* WUO4F4, two-dimensional (2D) nanosheet: HSE06 (remark: doubtful: the cell and its end members may not have kept one structure) alloy formation energy referenced to the corresponding UO2F2 and WO2F2 sheets 4.267 meV atom⁻¹